At the GGA-PBEsol level, the vanadium nickel arsenide VNi8As2 (Immm, #71) shows a bulk elastic modulus of 201 GPa. According to r²SCAN, the manganese iridium copper antimonide Mn2IrCuSb2 (I-42d, #122) has a formation enthalpy of -0.28 eV atom⁻¹. According to r²SCAN, the Hf-Ta-W compound HfTa2W4 (P1, #1) has an energy above the convex hull of competing phases of 59 meV per atom and a N(EF) of 0.49 per eV per atom. According to r²SCAN, MnGa4 (Im-3m) has a net magnetization of 0.00 μ_B/atom. According to r²SCAN, GeMoO5 (P4/n, #85) has a bulk elastic modulus of 42 GPa. According to r²SCAN, a (010) slab of yttrium borate (Pnma, #62) has a specific surface energy of 0.25 J/m2. According to r2SCAN+rVV10, AgZnBSe3 (C222_1, #20) has a computed direct gap Eg^dir of 1.75 eV. According to r2SCAN+rVV10, the iron gallium telluride Fe2Ga2Te5 (P-4, #81) has a calculated density of 5.77 g/cm3, an energy above the convex hull of competing phases of 24 meV per atom, a cohesive energy Ec of 3.39 eV atom⁻¹ and a N(EF) of 0.09 per eV per atom. According to r2SCAN+U, the strontium chromium oxide Sr3Cr2O6 (I4/mmm, #139) has a bulk elastic modulus of 127 GPa. At the r2SCAN+rVV10 level, the lanthanum scandium carbide LaScC2 (C2/m, #12) shows a formation enthalpy of -0.33 eV atom⁻¹. At the r²SCAN level, a (10-10) slab of Fe2P-type palladium silicide shows a specific surface energy of 1.54 J/m2. At the r2SCAN+rVV10 level, the potassium gold telluride KAu3Te2 (P-3m1, #164) shows a net magnetization of 0.00 μ_B/atom.